First-principles data

Task: estimate the SOGGA11 result for FeAlSn (space group I4mm, no. 107).
Answer: volume 16.5 A^3/atom

Q: What does GGA-PBEsol give for TiMo4Al (space group C2/m, no. 12) (-1.5% uniaxial deformation along [001])?
A: The density of electronic states g(E) within roughly 0.2 eV on either side of the Fermi level is 0.814 states/eV per atom, the energy difference ΔE with respect to the unstrained lattice is 2.911 meV/atom and the applied uniaxial stress (σ > 0 for tension) is -3.975 GPa.

Q: What does GGA-PBEsol give for Pb6CdSnSe8 (space group P2/m) (-1% uniaxial strain along [100])?
A: The energy difference ΔE with respect to the unstrained lattice is 0.427 meV/atom and the applied uniaxial stress (σ > 0 for tension) is -0.469 GPa.

Q: What does HSE give for NaAlSiSe4 (space group I-4, no. 82) (constrained to the AgAlSiSe4 lattice)?
A: The electron band mass is 0.66 mₑ.

Task: estimate the SCAN result for BaHfSe3 (space group Amm2, no. 38).
Answer: volume 28.1 A^3/atom

Q: What does GGA-PBEsol give for Ti5Cr3 (space group P4/mmm, no. 123)?
A: The density of electronic states g(E) within roughly 0.2 eV on either side of the Fermi level is 1.697 states/eV per atom.

Task: estimate the HSE06+BSE result for C6H3I3 (space group C2/c, no. 15).
Answer: lowest direct exciton binding energy 1.502 eV

Q: What does r²SCAN give for ordered Cd0.4Hg0.2Zn0.4Te (space group I-4m2, no. 119)?
A: The calculated E_gap is 0.92 eV.

Task: estimate the MS1 result for SrPbH2O2ClBr (space group P3m1, no. 156) (-0.8% uniaxial deformation along [11-20]).
Answer: electron band mass 0.57 mₑ

Task: estimate the TM result for Cr2Mn3Al (space group P4/mmm, no. 123) (+0.75% (100) biaxial strain).
Answer: density of electronic states g(E) within roughly 0.2 eV on either side of the Fermi level 0.584 states/eV per atom and average in-plane stress (tensile positive) 4.544 GPa

Task: estimate the MS-PBEl result for scandium monoantimonide (space group Pm-3m, no. 221) (remark: doubtful).
Answer: average vF 3.252 10⁵ m/s

Q: What does GGA-PBEsol give for VCrIr6 (space group P4/mmm, no. 123)?
A: The total magnetic moment per atom is 0.17 μB/atom.

Task: estimate the HSE result for Ba2PtCu (space group Amm2, no. 38).
Answer: polycrystalline P-wave velocity 2.496 km/s, S-wave velocity of the polycrystalline material 1.417 km/s and elastic Debye temperature θD 148.3 K

Q: What does PET-OMat-S (machine-learned potential) give for Zn4SnTe5 (space group Imm2, no. 44)?
A: The frequency of the lowest Γ-point optical mode (negative values denote imaginary frequencies) is 24.17 cm⁻¹.

Task: estimate the HSE result for NiTlSe (space group C2/m, no. 12).
Answer: density of electronic states g(E) within roughly 0.2 eV on either side of the Fermi level 0.207 states/eV per atom

Task: estimate the GGA-PBEsol result for MgCdHg4S6 (space group Cm) (-1.6% uniaxial strain along [100]).
Answer: electron band mass 0.05 mₑ

Q: What does rev-vdW-DF2 give for FeS6F2 (space group P-1, no. 2) (alternating spin-up and spin-down (001) planes)?
A: The highest spin magnetic moment among all atomic sites is 3.501 Bohr magnetons and the ΔE relative to the FM-initialized calculation is -1.35 meV per Fe atom.

Q: What does GGA-PBEsol give for Sr2Au4AgSn3 (space group P-4m2) (remark: without LO-TO splitting)?
A: The ω_max(Γ) is 180 cm⁻¹.

Task: estimate the GGA-PBEsol result for Hf2CoCu3Al2 (space group P3m1).
Answer: incompressibility 152 GPa

Q: What does GGA-PBEsol give for Pt2NiAgCo8 (space group P2/m, no. 10) (-2% uniaxial deformation along [010])?
A: The total magnetic moment per atom is 1.25 μB/atom.

Q: What does r²SCAN+D3(BJ) give for Hf4Ni4BiSb3 (space group P21/m, no. 11)?
A: The formation energy is -0.43 eV/atom.

Q: What does GGA-PBEsol give for PbRuO3 (space group Pnma) (at 8 GPa) (remark: doubtful: the cell's symmetry or starting geometry may have kept it from a lower structure)?
A: The total magnetic moment per atom is 0.11 μB/atom.

Task: estimate the GGA-PBEsol result for GaAlBSb3 (space group Cm).
Answer: elastic Debye temperature θD 309.0 K

Task: estimate the WC result for TiAsTe4 (space group P2/m, no. 10).
Answer: density of electronic states g(E) within roughly 0.2 eV on either side of the Fermi level 0.512 states/eV per atom